{"formula": "rhombohedral ZnCuSe2(11-20)", "sg": "R3m", "case": "film thickness 4.0 Å", "xc": "r2SCAN+D3(BJ)", "remark": "doubtful: it includes the strain energy of another functional's geometry", "γ_surf [J/m2]": 0.55}